SevenNet-0 (machine-learned potential) run on Li2TlAsSe3S in Cm, monoclinic (remark: doubtful: it relaxed to a cell whose proportions differ from the given one's by over 8%) finished: formation energy = -0.61 eV/atom